DFT results

- tetragonal MgCuAgSiSe$_{4}$ [I-4, no. 82]: r²SCAN+SOC average volume per atom 23.5 Å3/atom
- hexagonal W$_{3}$MoN$_{4}$ [P-6m2, no. 187]: PET-OMAD-S (machine-learned potential) (remark: without LO-TO splitting) highest optical phonon frequency at Γ 538 cm-1
- orthorhombic Hf$_{2}$Mo$_{2}$CN$_{2}$ [Imm2, no. 44]: PBEsol incompressibility 268 GPa
- WS3 [Imma]: revTPSS calculated E$_{gap}$ 0.00 eV
- Mg2SSe [P-4m2], +1.2% uniaxial strain along [001]: r2SCAN unit cell dimension a 4.080 angstrom, c 5.856 angstrom, density ρ 2.719 g/cm^3, mean NN distance 2.490 angstrom, shortest S nearest-neighbour distance 2.469 angstrom, maximum first-shell bond length around sulfur 2.469 angstrom
- monoclinic CaTlSbBr$_{2}$Cl$_{4}$ [C2, no. 5], +1.5% uniaxial strain parallel to [001]: r2SCAN average volume per atom 34.4 Å3/atom
- monoclinic MgHg$_{2}$BeZn$_{2}$S$_{6}$ [Cm, no. 8]: r²SCAN+rVV10 m$_{e}$* 0.21 m₀
- hexagonal NiSnO$_{2}$ [P6$_{3}$/mmc, no. 194]: BLYP (remark: not the ground state; doubtful: it includes the strain energy of another functional's geometry) ΔH$_{f}$ -0.73 eV per atom
- LaNaOS [P4/nmm]: PBEsol ΔH$_{f}$ -2.34 eV per atom
- tetragonal SrTiPt$_{2}$Ga [I-4m2, no. 119], (001) in-plane biaxial strain of -1.5%, no out-of-plane cell relaxation: r2SCAN mean NN distance 2.697 angstrom, shortest Ga nearest-neighbour distance 2.572 angstrom, maximum first-shell bond length around gallium 2.572 angstrom
- orthorhombic CrMo$_{2}$Os$_{6}$Si$_{3}$ [Immm, no. 71]: PBEsol θ$_{D}$ from elastic constants 317.7 K
- Zr3HfSi4 [Pm]: PBEsol incompressibility 154 GPa
- rhombohedral In$_{4}$GaP$_{5}$ [R3m, no. 160]: GFN1-xTB (tight binding) single-crystal elastic constant C44 24.82 GPa, ν (Hill average) 0.324, estimated Vickers hardness (empirical correlation) 4.179 GPa, polycrystalline P-wave velocity 4.888 km s⁻¹, shear sound speed (polycrystalline) 2.497 km s⁻¹, θ$_{D}$ from elastic constants 282.6 K
- orthorhombic LaSe$_{2}$ (lanthanum diselenide) [Immm, no. 71], biaxially strained by +0.75% in the (010) plane: r2SCAN static relative permittivity 15.5
- Ti2PtNiGe2 [R3m]: PBEsol+DMFT calculated E$_{gap}$ 0.73 eV
- trigonal InBPAs [P3m1, no. 156]: PBEsol average volume per atom 19.1 Å3/atom
- orthorhombic Zr$_{3}$Ga$_{5}$ [Pmmm, no. 47], keeping the Ti$_{3}$Ga$_{5}$ lattice: PET-MAD-S 1.6 (machine-learned potential) lowest ω$_{opt}$(Γ) (< 0 if imaginary) 111.7 cm-1
- trigonal MgZnO$_{2}$ [P3m1, no. 156], biaxially strained by -1% in the (0001) plane: SCAN strain energy 1.837 meV per atom, direction-averaged in-plane stress σ$_{ip}$ (positive for tension) -2.260 GPa
- chalcopyrite copper gallium diselenide, biaxially strained by +2.25% in the (110) plane: r2SCAN unit cell dimension a 5.629 angstrom, c 11.35 angstrom, density ρ 5.383 g/cm^3, mean NN distance 2.429 angstrom, shortest Se nearest-neighbour distance 2.424 angstrom, maximum first-shell bond length around selenium 2.465 angstrom; vs experiment: unstrained CuGaSe2 (chalcopyrite, I-42d): a = 5.618, c = 11.01 Å (298 K), density = 5.56 g/cm³
- tetragonal MgCdZn$_{2}$S$_{4}$ [P-42m, no. 111], biaxially strained by +1% in the (001) plane: PET-OMAD-S (machine-learned potential) (remark: without LO-TO splitting) highest optical phonon frequency at Γ 349 cm-1
- SF6 [Im-3m], at 8 GPa: DD-PBE0 calculated E$_{gap}$ 14.20 eV
- Ba2ZnF6 [P-3m1], -0.75% uniaxial strain along [0001]: SevenNet-0 (machine-learned potential) strain energy 0.178 meV per atom, uniaxial tensile stress (negative in compression) -0.485 GPa
- Zr6Si2P [P-62m], on the lattice of Zr6Al2P: r²SCAN+D3(BJ) D(E) averaged from about 0.2 eV below to about 0.2 eV above E$_{F}$ 0.352 states/eV per atom
- LaAl2Si2 [P-3m1], on the lattice of MgAl2Si2: PBEsol calculated E$_{gap}$ 0.00 eV